Calculated properties

According to RPBE-D3//r2SCAN+rVV10, Zr(NEtMe)4 adsorbed on hydroxylated β-Ga2O3(010), with 5.8 terminal OH and 5.8 bridging OH per nm² (coverage 0.49 per nm², reacted: ZrC12H34N4 (with H2 from the surface, on O)) (remark: not checked against measurements; other products may be lower) has a reaction energy for chemisorption from the gas, with reaction at the surface (negative = exothermic) of -2.59 eV. At the rev-vdW-DF2//r2SCAN+rVV10 level, the reaction O-Co(C5H5)* + H2 → O-CoH* + CpH (co-reactant's ligand exchange; following O-H* + CoCp2 → O-Co(C5H5)* + CpH; the grafted Co is bonded to one O and one OH of the surface) on low-cristobalite SiO2(101) with 4.9 single silanol groups per square nanometre (slab model with a 1.63 nm² lateral cell) (remark: not checked against measurements; the reference surface isn't in its lowest form) shows a product desorption energy of 1.64 eV. According to ωB97M-V/SMD//B3LYP-D4, the cleavage of the Y–O bond by H3PO4 in water for the YF2(H2O)-OY(OH)2(H2O) cluster model of Y2O3 (3 extra explicit H2O, [etchant] = 1 M, incoming ligand coordinates to the metal first) (remark: this method missed its lab check; includes the metal's uptake of water; the metal may hold too few waters; forms with a further bridge, which can be much lower, were left out) has an electronic energy of the reactant complex relative to the isolated reactants of -218.5 kJ mol⁻¹, an electronic energy ΔE of the first TS (formation of the yttrium-oxygen bond) with the isolated reactants as zero of -217.9 kJ mol⁻¹, an electronic energy of the first intermediate (bond intact, new non-water ligand on the metal) relative to the separated reactants of -254.6 kJ mol⁻¹, a TS2 electronic energy referenced to the free reactants (Y-O bond-forming step) of -243.3 kJ mol⁻¹, an electronic energy of the second intermediate (bond intact, new non-water ligand on the metal) relative to separated reactants of -262.4 kJ mol⁻¹ and an electronic energy of the third transition state (Y–O bond breaking) with respect to the separated reactants of -225.8 kJ mol⁻¹. According to DD-PBE0 on HSE06 geometries, C on Al's site next to Ga on Al's site in alpha-Al2O3 [R-3c] (charge +2, spin 1/2, about C1 symmetry, nucleus: Al with 6 O at 1.86 to 2.02 Å, 2.02 Å from the atom with the most spin) has a ²⁷Al CQ of 4.75 MHz and a net unpaired spin inside the atomic Voronoi polyhedron of -0.005 electrons.